Simulation summary

crystal & symmetry & case & method & remark & ionisation energy [eV] \\
\hline
rhombohedral Ca3 O12 Pb1 Ti4 & #148 & (0001) surface plane & r²SCAN & - & 5.48 \\
Dy4Cu6S9 & P-3m1 & (0001) surface & r²SCAN & 4f levels left out & 5.02 \\